O1 Zn1 [P6_3mc, #186], Mg substituting for Zn at the I1 intrinsic stacking fault on (0001), charge 0; PBEsol on r²SCAN geometries (remark: not checked against measurements); E_seg at the site nearest the fault plane, negative for binding: 0.004 eV; minimum segregation energy among sites near the fault, negative if attractive: 0.000 eV
W [Im-3m, #229], La substituting for W at the unstable stacking fault for 1/2[1-11] slip on (110); r2SCAN (remark: not checked against measurements); E_seg at the site nearest the fault plane, negative for binding: -1.697 eV; change in fault energy per 1% of sites, estimated for a dilute random solid solution: -83.9 mJ/m²
Rh [Fm-3m, #225], Ag_Rh at the (111) CTB; PBEsol on r²SCAN geometries (remark: not checked against measurements); E_seg at the site nearest the fault plane, negative for binding: -0.059 eV
Si [Fd-3m, #227], Ni occupying an interstitial site at a (111) extrinsic fault, charge 0; HSE06 on r²SCAN geometries (VASP) (remark: not checked against measurements); segregation energy at the most favorable site in or next to the fault (negative if bound): -0.268 eV
AlN [P63mc], In on Al's site at the prismatic stacking fault on (11-20), with a shift of 1/2[1-101], charge 0; r2SCAN (remark: not checked against measurements); E_seg at the site nearest the fault plane, negative for binding: -0.249 eV
Ru [P6_3/mmc, #194], Mo substituting for Ru at the I1 intrinsic stacking fault on (0001); r2SCAN (remark: not checked against measurements; the reference site may not be converged); E_seg at the site nearest the fault plane, negative for binding: -0.032 eV
Ag [Fm-3m, #225], Au substituting for Ag at an intrinsic stacking fault (ISF) on (111); RPBE on rescaled r²SCAN geometries (VASP) (remark: not checked against measurements); E_seg at the site nearest the fault plane, negative for binding: 0.003 eV; minimum segregation energy among sites near the fault, negative if attractive: 0.000 eV
GaSb [F-43m], Ca on Ga's site at the intrinsic stacking fault on (111), charge -1; HSE06 on r²SCAN geometries (remark: not checked against measurements); dopant segregation energy at the site closest to the fault plane, taken from the side of the polar fault with the lower dopant energy, negative values meaning segregation is favored: -0.131 eV
Ti [P6_3/mmc, #194], Sn_Ti at the (0001) I2 stacking fault; r2SCAN (remark: not checked against measurements; this method probably overstates the magnetism); E_seg at the site nearest the fault plane, negative for binding: -0.431 eV
Al [Fm-3m], Re on Al's site at the coherent twin boundary on (111); r²SCAN (VASP) (remark: not checked against measurements; the reference site may not be converged); E_seg at the site nearest the fault plane, negative for binding: -0.035 eV
SiC [P63mc], Zr on Si's site at the triple Shockley stacking fault (5,3) on (0001), 4H polytype, Zhdanov numbers counted towards the Si face, charge 0; r²SCAN (VASP) (remark: not checked against measurements); E_seg (site nearest the SF plane vs. bulk k site, negative = bound): 0.212 eV; segregation energy E_seg from the bulk cubic (k) site to the most favourable site near the fault (negative for binding): 0.013 eV
P in place of one Si atom 0.6 Å below the Ni-terminated δ-Ni2Si(100) surface, axes b < a < c; r²SCAN+rVV10 on rescaled rev-vdW-DF2 geometries (remark: the same calculation in rev-vdW-DF2 missed its lab check on pure metals); ΔE_seg (this site minus the equivalent site at 3.5 Å depth): -0.92 eV
Nb [Im-3m], Te on Nb's site at the coherent twin boundary on (112), after sliding sideways from the ideal structure; r2SCAN (remark: not checked against measurements; the reference site may not be converged); E_seg at the site nearest the fault plane, negative for binding: -0.092 eV
Al3Sc [Pm-3m], W on Al's site at the superlattice intrinsic stacking fault on (111), with a shift of 1/3[-1-12]; RPBE on r²SCAN geometries (remark: not checked against measurements); E_seg at the site nearest the fault plane, negative for binding: -0.195 eV
Al-terminated θ-CuAl2(001) with one Cu atom 1.0 Å below the surface replaced by N, N relaxes off the site; RPBE on rescaled rev-vdW-DF2 geometries (remark: the same calculation in rev-vdW-DF2 missed its lab check on pure metals; metastable, as a structure with a displaced host atom lies lower; reference state: metastable, as the impurity lies lower away from the site); ΔE_seg (this site minus the equivalent site at 3.5 Å depth): -0.97 eV
As1 Ga1 [F-43m, #216], Zn_Ga at the (111) CTB, a rotation twin, charge -1; HSE06 on r²SCAN geometries (VASP) (remark: not checked against measurements; uncertain by about 0.005 eV from the potential step across the fault); dopant segregation energy at the site closest to the fault plane, taken from the side of the polar fault with the lower dopant energy, negative values meaning segregation is favored: 0.002 eV; dopant segregation energy at the most favorable site near the fault, taken from the side of the polar fault with the lower dopant energy, negative values meaning segregation is favored: 0.000 eV